Simulation summary

At the r2SCAN level, As substituting for Sn in chalcopyrite CdSnP2 (space group I-42d) (1 in 8) shows an energy of substitution of 1.5 eV.
According to r2SCAN+D3(BJ), a free-standing 2D crystal of NbTi₂SnS₈ (space group No. 5) (number of layers: 3) has a DOS within ~0.2 eV of EF of 0.345 states/eV per atom.
At the r2SCAN level, Y₄GeBiTe₂ (space group No. 10) shows a mean bond length at the Y site for 6-fold coordination of 3.083 Å.
According to rVV10, Mg₂SeIBr (space group No. 12) has an average volume per atom of 27 Å³/atom.
At the r2SCAN level, a neutral vacant Sc site (16-fold site) in Sc₃Cu₇Zn₂ (space group No. 12) (supercell of 36 atoms) shows a DOS within ~0.4 eV of EF of 0.603 states/eV per atom.
According to WC, a (001) film of MoPt2 (about 12 Å thick, with Au for the outermost Pt) has a DOS within ~0.2 eV of EF of 0.751 states/eV per atom.
According to r2SCAN, a free-standing 2D crystal of BSe (space group No. 160) (1 ML) has an electron affinity (EA) of 2.9 eV.
At the r2SCAN+D4 level, Cl substituting for S in Cu2Al2STe3 (space group C2) (1 in 4) (remark: doubtful: it includes the strain energy of another functional's geometry) shows an energy of substitution of 2.0 eV.
According to LDA, a (010)-oriented NaO surface (space group No. 71) (9.7 Å thick film) has an electron affinity (EA) of 2.5 eV.
According to PBEsol, ZrNiSi₂ (space group No. 63) (remark: without LO-TO splitting) has a highest Γ-point phonon frequency of 501 1/cm.
At the LDA level, a (112̄0)-oriented CsICl₆ surface (space group No. 166) (15.0 Å thick film) shows a calculated electronic band gap of 1.6 eV.
At the r2SCAN level, a (101̄1)-oriented Nb₇Fe₆ μ phase surface (4.2 Å thick film) shows a calculated electronic band gap of 0.0 eV.
According to PET-MAD-S 1.6 (machine-learned potential), Si substituting for Al (next to 11 Al and 1 Ni) in NiAl8 (space group I4/mmm) (1 in 24) has an energy of substitution of 0.6 eV.
According to HSE06, In substituting for Zn (site 2 of 2) in Sr4Pd5Zn3 (space group P-6m2) (1 in 9) has a DOS within ~0.4 eV of EF of 0.332 states/eV per atom.
At the SevenNet-0 (machine-learned potential) level, TiNbCN (space group No. 109) (remark: without LO-TO splitting) shows a highest Γ-point phonon frequency of 611 1/cm.
At the B3LYP level, neutral interstitial S in RbKSb₂S₄ (space group No. 5) (supercell of 32 atoms) shows a calculated largest energy gap near the Fermi level of 2.347 eV and a calculated highest occupied to lowest unoccupied eigenvalue gap of 2.347 eV.
According to HSEsol, stannite-type Cu₂ZnSnSe₄ has a calculated highest occupied to lowest unoccupied eigenvalue gap of 0.544 eV.
According to PBEsol, Ag₂Al₂Se₃S (space group No. 5) has a heat of formation of -0.6 eV per atom.
According to r2SCAN, a free-standing 2D crystal of Sn₂HfSiO₆ (space group No. 146) (1 ML) has a calculated lowest direct band-gap energy E_dir of 4.456 eV.
According to TASK, a neutral vacant La site in LaY₃O₆ (space group No. 146) (supercell of 70 atoms) has a net μ_spin per cell of 3.001 μB and a largest on-site spin moment of 0.588 μB.
At the SOGGA level, a substitutional As impurity at the Ge site (site 1 of 2) in ordered La₄Ge₂.₅Sn₀.₅ (space group No. 82) (sublattice concentration 1/10) (remark: doubtful: it includes the strain energy of another functional's geometry) shows an energy of substitution of -1.2 eV.
At the PBEsol level, SnGe3Se3Te (space group Cm) (remark: doubtful: the cells may differ in a second way, such as a distortion that only some of them made, so their differences needn't come from the stated change) shows a calculated electronic band gap of 0.2 eV.
According to PBEsol, a neutral vacant Ba site in BaPd₂Au₄ (space group No. 139) (supercell of 28 atoms) (remark: doubtful) has a DOS within ~0.4 eV of EF of 0.488 states/eV per atom.
According to PET-OMAD-S (machine-learned potential), Ba4GeBr4 (space group P-1) has an average volume per atom of 43 Å³/atom.